Calculated properties

| Compound | Space group | System | measured | Functional | Result |
|---|---|---|---|---|---|
| GeO2 | No. 15 | biaxially strained by +1% in the (001) plane | unstrained GeO2 (rutile, P42/mnm): band gap 4.68 eV | HSE06@PBE | computed direct band gap 5.496 eV |
| MnSiO4 | No. 65 | (001)-plane biaxial strain: +1%, cell clamped out of plane | - | GGA-PBE | magnetic moment 0.00 μ_B/atom |
| Mo3Ti | No. 65 | - | - | SevenNet-l3i5 (machine-learned potential) | V/N 16.0 Å3/atom |
| HfZr3Si3Ge | Pm | - | - | GGA-PBE | formation energy per atom -0.87 eV atom⁻¹ |